Computed values

PBEsol ΔSCF on r²SCAN+rVV10 geometries gives a surface Hf atom (bonded to 5 O, and to F and C of the adsorbate; 1.4 Å below the adsorbate-free surface's top heavy atom) beside reacted hexafluorobutadiene (split into C4F4 (on Hf and O) and 2 × F (on Hf)) on clean monoclinic HfO₂(001) slab (coverage 0.95 per nm²) (remark: its lab check passed, but had no case like this; the surface is metastable, as it has a lower form; other products may be lower; less sure for a transition metal in a compound) a Hf 4f7/2 CLS relative to the substrate component of 0.26 eV.